Computed values

When Pt2S2ClF3 (P1) is calculated with rVV10, the K<sub>0</sub> is 23 GPa.